First-principles data

[r2SCAN+rVV10] WCl5 adsorbed on bare α-Al2O3(0001), coverage 0.73 per nm², intact (remark: at best metastable, as a reacted form is lower in r2SCAN+rVV10; a bond of the surface opens): net atoms-in-molecules (Bader) charge on the adsorbate = -0.59 e, VL shift upon adsorption = 0.46 eV, absolute net spin population of the adsorbate from Hirshfeld analysis = 1.03 μB
[r2SCAN+rVV10] atomic N adsorbed on amorphous SiO2 with 2.1 OSiMe3 and 2.1 OH per nm², adsorbate loading of 0.69 per nm² (remark: distant slab atoms move, so it may depend on the cell's size; one small patch, and a learned potential made the glass; the surface is metastable, as it has a lower form; at best metastable, as a reacted form is lower in r2SCAN+rVV10; a bond of the surface opens): net atoms-in-molecules (Bader) charge on the adsorbate = -0.68 e, VL shift upon adsorption = -0.07 eV, absolute net spin population of the adsorbate from Hirshfeld analysis = 0.66 μB
[rev-vdW-DF2] Ir(CH2CHCH2)3 adsorbed on Al/Ir-terminated IrAl(110) precovered with 2.8 CH2CHCH2 per nm², 1.79 nm² cell: net QTAIM charge on the adsorbate = -0.05 e, work-function difference between the surface with and without the adsorbate = -0.11 eV, top harmonic vibrational frequency of the adsorbed species = 3104 cm-1
[rev-vdW-DF2] Si(CH₃)(OH)_ads on tungsten (110): net QTAIM charge on the adsorbate = -0.27 e, ΔΦ upon adsorption (1 adsorbate per 1.14 nm²) = -0.43 eV, top harmonic vibrational frequency of the adsorbed species = 3572 cm-1
[r2SCAN+rVV10] O₃ on a GaN(0001) slab with NH₂ on three out of four top Ga atoms and NH₃ on the others, associative (non-dissociative) adsorption at 0.95 nm⁻² (remark: the slab has an unscreened polarization field; at best metastable, as a reacted form is lower in r2SCAN+rVV10): net atoms-in-molecules (Bader) charge on the adsorbate = -0.27 e, VL shift upon adsorption = 0.45 eV
[r2SCAN+rVV10] atomic N adsorbed on bare NiAl(110), coverage 1.08 per nm² (remark: a bond of the surface opens): net atoms-in-molecules (Bader) charge on the adsorbate = -2.01 e, ΔΦ_ads = -0.10 eV, absolute net spin population of the adsorbate from Hirshfeld analysis = 0.00 μB
[r2SCAN+rVV10] SiH₃(NiPr₂) adsorbed on the hydrogen-terminated Si₀.₅Ge₀.₅(100) surface with a (2×1) dimer reconstruction and a single H on each dimer atom, associative (non-dissociative) adsorption at 0.82 nm⁻² (remark: one random arrangement of the alloy): net atoms-in-molecules (Bader) charge on the adsorbate = -0.01 e, VL shift upon adsorption = -0.13 eV
[r2SCAN+rVV10] CO adsorption complex on clean Al(111), associative (non-dissociative) adsorption at 0.91 nm⁻² (remark: some Bader basins are ill defined): net atoms-in-molecules (Bader) charge on the adsorbate = -0.48 e
[r2SCAN+rVV10] fluorinated m-ZrO₂(-111) (18.0 F/nm²) with adsorbed AsH₃, associative (non-dissociative) adsorption at 0.75 nm⁻² (remark: the surface is metastable, as it has a lower form; a bond of the surface opens): net atoms-in-molecules (Bader) charge on the adsorbate = 0.15 e, VL shift upon adsorption = -0.41 eV
[rev-vdW-DF2] Ta(NH₂)(HF)F adsorbed on the N termination of epsilon-TaN(10-11): net QTAIM charge on the adsorbate = 0.50 e, ΔΦ upon adsorption (1 adsorbate per 1.12 nm²) = 0.26 eV, top harmonic vibrational frequency of the adsorbed species = 3413 cm-1
[r2SCAN+rVV10] atomic O adsorbed on bare Co(0001), coverage 1.19 per nm²: net atoms-in-molecules (Bader) charge on the adsorbate = -1.02 e, ΔΦ_ads = 0.14 eV, absolute net spin population of the adsorbate from Hirshfeld analysis = 0.22 μB
[rev-vdW-DF2] CCHC on the (0001) surface of ruthenium precovered with 3.9 CN species per nm², simulation cell of 1.02 nm² in the surface plane (remark: the layer rearranges into a higher form than its reference, and a lower one may exist): net QTAIM charge on the adsorbate = -0.85 e, work-function difference between the surface with and without the adsorbate = -0.04 eV, top harmonic vibrational frequency of the adsorbed species = 3041 cm-1